Calculated properties

PBEsol on HSE06 geometries gives the B_Si-Cl_C associate in 4H-silicon carbide (P6_3mc, hexagonal) (4H polytype, charge -1, spin 1/2, on the hexagonal site of C and the quasi-cubic site of Si, about C1 symmetry, nucleus: Si with 4 C at 1.88 to 1.89 Å, 2.68 Å from the atom with the most spin) a Voronoi spin population of the atom of 0.053 electrons.
PBEsol on HSE06 geometries predicts that the Sn_Hf-Sr_Hf associate in baddeleyite-type hafnium oxide (charge -1, spin 1/2, about C1 symmetry, nucleus: Sr with 7 O at 2.27 to 2.52 Å, part of the defect, 4.45 Å from the atom with the most spin) (remark: this charge is never the stable one) has a Voronoi spin population of the atom of 0.013 electrons.
r²SCAN on HSE06 geometries gives the F_O-La_Zr associate in HZO (HfZrO4) (Pc, monoclinic) (polar orthorhombic phase, Hf and Zr in alternate (001) planes, charge -1, spin 1/2, on the O site with 1 Hf and 2 Zr at a mean 2.11 Å, about C1 symmetry, nucleus: F with 1 Zr at 2.17 Å, 1 Hf at 2.18 Å and 1 La at 2.45 Å, part of the defect, 2.17 Å from the atom with the most spin) (remark: this charge is never the stable one) a Voronoi spin population of the atom of 0.020 electrons.
DD-PBE0 on HSE06 geometries predicts that Cl on O's site next to Mg on Zr's site in monoclinic ZrO2 (P21/c) (charge -2, spin 1/2, on the O site with 3 Zr at a mean 2.09 Å, about C1 symmetry, nucleus: Zr with 7 O at 2.04 to 2.30 Å, 5.63 Å from the atom with the most spin) has a Voronoi spin population of the atom of 0.006 electrons.